DFT results

Bi_2 supported on the 0.25 ML (2×2) phase of hcp-bound O on Ru(0001), putative global minimum, unreacted with the surface / r2SCAN+rVV10 (remark: this method missed its lab check; the slab's magnetism may be an artefact) / per-atom dissociation energy of the supported cluster into isolated adatoms -0.12 eV / ΔE for detaching one adatom to infinite separation on the surface -0.25 eV / average energy per atom needed to remove all atoms of the cluster from the surface to vacuum as free atoms 3.61 eV
gold cluster containing 2 atoms on alpha-cristobalite SiO2(101), single silanol density 4.9 per nm², putative global minimum, unreacted with the surface / HSE06+D3(BJ)//r2SCAN+rVV10 (remark: the same calculation in r2SCAN+rVV10 missed its lab check) / per-atom dissociation energy of the supported cluster into isolated adatoms 1.34 eV / ΔE for detaching one adatom to infinite separation on the surface 2.68 eV / average energy per atom needed to remove all atoms of the cluster from the surface to vacuum as free atoms 1.68 eV
tungsten cluster (n = 2) on a monolayer MoS2 support, putative global minimum, unreacted with the surface / HSE06+D3(BJ)//r2SCAN+rVV10 (remark: the same calculation in r2SCAN+rVV10 missed its lab check; rests on an intact structure that is metastable against reacting with the surface) / per-atom dissociation energy of the supported cluster into isolated adatoms 1.32 eV / ΔE for detaching one adatom to infinite separation on the surface 2.65 eV / average energy per atom needed to remove all atoms of the cluster from the surface to vacuum as free atoms 3.38 eV
a 3-atom Ag cluster on bare WC(0001), ending in W, lowest form found, unreacted with the surface / PBEsol (remark: the same calculation in r2SCAN+rVV10 missed its lab check) / per-atom dissociation energy of the supported cluster into isolated adatoms 0.06 eV / ΔE for detaching one adatom to infinite separation on the surface 0.21 eV / E_f/atom, referenced to the bulk metal 0.00 eV / average energy per atom needed to remove all atoms of the cluster from the surface to vacuum as free atoms 3.08 eV
Co_2 adsorbed on Si(100)-(2×1) with every dimer terminated as NH2–Si–Si–H and all NH2 ends on the same side of the row, lowest-energy isomer located, incl. any surface reaction / r2SCAN+rVV10 (remark: this method missed its lab check; an atom lies within the surface; it reacts with the surface, and a lower structure may well be missing) / per-atom dissociation energy of the supported cluster into isolated adatoms -0.02 eV / average energy per atom needed to remove all atoms of the cluster from the surface to vacuum as free atoms 3.71 eV
a 4-atom Al cluster on bare MgO(100), lowest form found, unreacted with the surface / HSE06+D3(BJ)//r2SCAN+rVV10 (remark: the same calculation in r2SCAN+rVV10 missed its lab check) / per-atom dissociation energy of the supported cluster into isolated adatoms 1.19 eV / average energy per atom needed to remove all atoms of the cluster from the surface to vacuum as free atoms 2.70 eV / fragmentation energy into adsorbed clusters of 2 and 2 atoms 2.13 eV
3-atom Mo cluster on the bare AlN(10-10) surface, putative global minimum, unreacted with the surface / rev-vdW-DF2 (remark: the same calculation in r2SCAN+rVV10 missed its lab check) / per-atom dissociation energy of the supported cluster into isolated adatoms 1.66 eV / ΔE for detaching one adatom to infinite separation on the surface 2.12 eV / E_f/atom, referenced to the bulk metal 2.34 eV / average energy per atom needed to remove all atoms of the cluster from the surface to vacuum as free atoms 4.42 eV
6-atom Ti nucleus on a Cu(100) substrate, putative global minimum, unreacted with the surface / r2SCAN+rVV10 (remark: this method missed its lab check; a larger cell may hold a lower, longer shape; rests on an intact structure that is metastable against reacting with the surface; its magnetic state differs between methods) / per-atom dissociation energy of the supported cluster into isolated adatoms 0.69 eV / ΔE for detaching one adatom to infinite separation on the surface 0.89 eV / E_f/atom, referenced to the bulk metal 0.74 eV / average energy per atom needed to remove all atoms of the cluster from the surface to vacuum as free atoms 4.14 eV / fragmentation energy into adsorbed clusters of 4 and 2 atoms 0.89 eV / fragmentation energy into adsorbed clusters of 3 and 3 atoms 0.86 eV